Simulation summary

compound & symmetry & system & theory & remark & relative change in the (001) interplanar spacing [%] \\
\hline
ordered AlP$_{0.25}$As$_{0.75}$ & P$\bar{4}$m2 & biaxially strained by +3% in the (001) plane & r²SCAN & - & -2.980 \\
KCuO & I4/mmm & biaxially strained by +1.5% in the (001) plane & HSE06 & - & -0.920 \\
La$_2$TiNbGe$_2$ & P$\bar{4}$m2 & biaxially strained by -1% in the (001) plane & r²SCAN & - & 0.943 \\
Ge$_{13}$C & I$\bar{4}$m2 & biaxially strained by -1% in the (001) plane & r²SCAN & - & 0.713 \\
Zr$_2$CuAs$_4$ & P$\bar{4}$m2 & biaxially strained by -0.75% in the (001) plane & r²SCAN & - & 1.004 \\
ordered Sn$_{0.5}$Ge$_{0.5}$O & P4mm & biaxially strained by -1.5% in the (001) plane & rVV10 & - & 1.149 \\
AlB$_4$N$_5$ & I$\bar{4}$m2 & biaxially strained by -0.75% in the (001) plane & r²SCAN & - & 0.361 \\
AlPS$_4$ & I$\bar{4}$ & biaxially strained by -3% in the (001) plane & r²SCAN & - & 3.386 \\
CuPt4 & I4/m & -0.8% biaxial strain in the (001) plane & r²SCAN & - & 1.215 \\
In$_4$AsPBi$_2$ & I$\bar{4}$ & biaxially strained by +1.5% in the (001) plane & r²SCAN & - & -1.709 \\
BeCdSe$_2$ & P$\bar{4}$m2 & biaxially strained by +1% in the (001) plane & r²SCAN & - & -1.039 \\
BaIrGe & P4/nmm & biaxially strained by -1.5% in the (001) plane & PBEsol & - & 2.875 \\
TaP & I41md & +0.8% biaxial strain in the (001) plane & r²SCAN & - & -0.732 \\
CoPdCu2N & P4/mmm & -1.5% biaxial strain in the (001) plane & r²SCAN & doubtful: the cells may be in different spin or electronic states, so their differences needn't come from the stated change & 1.958 \\
AgCu$_2$I$_4$ & P$\bar{4}$2m & biaxially strained by +1.2% in the (001) plane & r²SCAN & - & -1.743 \\
GaAl$_2$BN$_4$ & I$\bar{4}$2m & biaxially strained by -1% in the (001) plane & r²SCAN & - & 0.945 \\